Ti2VAlC (space group P4/mmm) was studied in DFT-r2SCAN, where its ħω_p equals 1.24 eV, its RMS Fermi velocity equals 1.89 ×10⁵ m/s, its ρ·λ equals 65.8 ×10⁻¹⁶ Ω m², its ħω_p,min equals 1.06 eV, its maximum Drude plasma frequency equals 1.54 eV and its ρλ product along the best axis equals 39.5 ×10⁻¹⁶ Ω m².